bare Ni(111) surface, ordered monolayer of the phosphonic acid C11H23O3P (R-PO(OH)2 → RPO3H* + ½ H2, R = undec-10-enyl), coverage 4.81 molecules nm⁻², 1 per surface cell | rev-vdW-DF2 (remark: not checked against measurements) | reaction energy per molecule relative to the uncoated surface and gas-phase molecules (negative = favorable): -2.28 eV | reaction energy per unit area relative to the uncoated surface and gas-phase molecules (negative = favorable): -11.0 eV/nm² | substrate workfunction (WF) before SAM deposition: 5.36 eV
rhombohedral LaAlO3 (space group R-3c), Mg on Al's site next to Sr on La's site, charge 0, atom: O with 1 O at 1.54 Å, 1 Al at 1.89 Å, 1 Mg at 2.19 Å, 3 La at 2.57 to 3.06 Å and 1 Sr at 2.85 Å, 2.2 Å from the defect | HSE06 ΔSCF on r2SCAN geometries (remark: such values missed their lab check) | ΔE$_B$(O 1s) relative to the perfect crystal: 3.08 eV